1. inverse Heusler Fe2CoGe: r2SCAN volume 11.6 Å³/atom
2. Cu2RhCo4Ni [P4/mmm]: vdW-DF-C09 net magnetic moment 1.01 μB/atom